DFT results

compound; space group; system; functional; remark; result
ordered Ga0.5Al0.5Sb; P-4m2; -3% biaxial strain in the (001) plane; DFT (PBE); -; "energy relative to the unstrained cell 14.47 meV/atom; mean in-plane stress, positive in tension -2.622 GPa"
SbNbN2Cl2; R3m; +4.5% shear strain between [1-100] and [0001]; optB88-vdW; -; "energy relative to the unstrained cell 1.542 meV/atom; shear stress 0.650 GPa"
Ba3HfTi2O9; Cm; -1.5% biaxial strain in the (001) plane; DFT (PBEsol); -; "energy relative to the unstrained cell 6.739 meV/atom; mean in-plane stress, positive in tension -5.514 GPa"
rock-salt zinc monoxide; Fm-3m; +4.5% biaxial strain in the (001) plane; DFT-LDA; -; "energy relative to the unstrained cell 30.43 meV/atom; mean in-plane stress, positive in tension 10.36 GPa"
CoNi3; I4/mmm; +3% uniaxial strain along [001], other dimensions held; EAM (force field); -; "energy relative to the unstrained cell 7.097 meV/atom; uniaxial stress, positive in tension 6.662 GPa"
ordered AlAs0.5Sb0.5; Pmn21; -1.5% uniaxial strain along [010]; MACE-MPA-0 (machine-learned potential); -; "energy relative to the unstrained cell 1.513 meV/atom; uniaxial stress, positive in tension -1.235 GPa"
GeSSe; -; 2D form, +1.2% uniaxial strain in its plane, at right angles to a shortest lattice vector; DFT-LDA; -; "energy relative to the unstrained cell -0.075 meV/atom; uniaxial stress, positive in tension 0.574 N/m"
bismuth antimonate; Cmmm; +2.4% uniaxial strain along [001], other dimensions held; PBE+D3; -; "energy relative to the unstrained cell 6.857 meV/atom; uniaxial stress, positive in tension 5.998 GPa"
BiVC2; P63mc; +2.4% biaxial strain in the (0001) plane; DFT-LDA; -; "energy relative to the unstrained cell 17.84 meV/atom; mean in-plane stress, positive in tension 6.906 GPa"
InGaN2; P3m1; -1% biaxial strain in the (0001) plane; GFN1-xTB (tight binding); -; "energy relative to the unstrained cell 1.468 meV/atom; mean in-plane stress, positive in tension -1.633 GPa"
bismuth antimonide; P2/m; +1.5% shear strain between [001] and [010]; DFT (PBEsol); -; "energy relative to the unstrained cell 0.351 meV/atom; shear stress 0.232 GPa"
Ga6PAs5; P3m1; +1.2% biaxial strain in the (10-10) plane; GFN1-xTB (tight binding); -; "energy relative to the unstrained cell 2.461 meV/atom; mean in-plane stress, positive in tension 1.373 GPa"
PbSnSSe; Pmm2; +1.5% shear strain between [010] and [100]; DFT (PBE); -; "energy relative to the unstrained cell 0.323 meV/atom; shear stress 0.243 GPa"
Y3Sc2InN6; Cm; -1.5% biaxial strain in the (010) plane; PET-OMat-S (machine-learned potential); -; "energy relative to the unstrained cell 6.957 meV/atom; mean in-plane stress, positive in tension -5.597 GPa"
ordered Ge0.5Si0.5O2; Cmmm; +1% biaxial strain in the (100) plane; PET-OMAD-S (machine-learned potential); -; "energy relative to the unstrained cell 3.540 meV/atom; mean in-plane stress, positive in tension 6.372 GPa"
CoCu; P3m1; +1% biaxial strain in the (0001) plane, other dimensions held; PET-OMat-S (machine-learned potential); -; "energy relative to the unstrained cell 2.765 meV/atom; mean in-plane stress, positive in tension 3.800 GPa"
MnSeTe; P21/c; -2.4% uniaxial strain along [001]; PET-OMat-S (machine-learned potential); -; "energy relative to the unstrained cell 6.102 meV/atom; uniaxial stress, positive in tension -4.293 GPa"
rhombohedral barium metatitanate; -; +3% shear strain between [0001] and [11-20]; DFT (PBE); -; "energy relative to the unstrained cell 1.212 meV/atom; shear stress 0.930 GPa"
ordered GaAs0.5Sb0.5; P3m1; +3% biaxial strain in the (0001) plane, other dimensions held; rSCAN; doubtful: it includes the strain energy of another functional's geometry; energy relative to the unstrained cell 41.32 meV/atom
Ag5CuSn2; Pmm2; +1.5% biaxial strain in the (001) plane; MACE-MPA-0 (machine-learned potential); -; "energy relative to the unstrained cell 1.922 meV/atom; mean in-plane stress, positive in tension 1.074 GPa"
ordered InP0.2As0.8; I-4; -2% uniaxial strain along [100]; PBE+D3(BJ); -; "energy relative to the unstrained cell 1.740 meV/atom; uniaxial stress, positive in tension -0.995 GPa"
AgInAsI; R3m; -1.5% biaxial strain in the (11-20) plane; DFT-LDA; -; "energy relative to the unstrained cell 3.233 meV/atom; mean in-plane stress, positive in tension -1.154 GPa"
beta-trigermanium tetranitride; -; +3% biaxial strain in the (0001) plane; PET-OMAD-S (machine-learned potential); -; "energy relative to the unstrained cell 26.73 meV/atom; mean in-plane stress, positive in tension 11.09 GPa"
Fe8Co7Ni; P4/mmm; +2% biaxial strain in the (001) plane, other dimensions held; MEAM (force field); -; "energy relative to the unstrained cell 11.99 meV/atom; mean in-plane stress, positive in tension 7.850 GPa"